Computed values

compound  symmetry  system  theory  calculated bandgap [eV]
Ti2SeS  P-3m1, #164  4 + 4 superlattice  HSE  0.00